Calculated properties

## Be3Zn2MgTe6 [Pna2_1, orthorhombic]
r²SCAN+rVV10 results
volume: 25.9 Å³/atom

## ReNdBr [R-3m, rhombohedral]
rev-vdW-DF2 results
volume: 28.1 Å³/atom

## WLuN3 [P2_1/m, monoclinic]
r²SCAN results
volume: 14.9 Å³/atom

## Bi2SrO4 [C2/m, monoclinic]
HSE06 results
volume: 20.2 Å³/atom